Computed values

GAM run on Cd5HgS3Se3 (#8), neutral Hg-on-Cd antisite (site 2 of 5), 36-atom cell, μi = μi(pure element) (remark: doubtful: it includes the strain energy of another functional's geometry) finished: formation energy = 1.19 eV